Computed values

compound & symmetry & theory & V/N [A^3/atom] \\
\hline
Bi$_{16}$O$_{16}$(CO$_{3}$)(SO$_{3}$)$_{7}$ & P1, triclinic & DFT-HSE06 & 14.6 \\
Sc6Rh2In & Immm & DFT-r2SCAN & 21.3 \\
Ba2SiTe4 & P21/m & r2SCAN+rVV10 & 37.1 \\
Ca$_{16}$Al$_{24}$Cr$_{3}$TeO$_{64}$ & I$\bar{4}$, tetragonal & DFT-r2SCAN & 14.8 \\
ScHf3S6 & C2/m & r2SCAN+rVV10 & 19.8 \\
La$_{24}$BiIn$_{7}$O$_{48}$ & Cm, monoclinic & HSEsol & 16.0 \\
CaLa7Y24O48 & R-3 & DFT-HSE06 & 15.6 \\
La$_{18}$Mn$_{8}$SiSb$_{36}$ & C2, monoclinic & DFT-r2SCAN & 29.7 \\